{"compound": "Mg3VO4", "space_group": "Pm-3m", "system": "start: r²SCAN", "method": "spin-polarised G0W0 from r²SCAN (with r²SCAN+U's spin-orbit coupling added)", "r2SCAN+G0W0 band gap with SOC [eV]": 2.96, "conduction band edge spin splitting (r2SCAN+G0W0 with SOC) [eV]": 0.00, "E(lowest empty d) − E_CBM (G₀W₀/r²SCAN + SOC) [eV]": 1.85}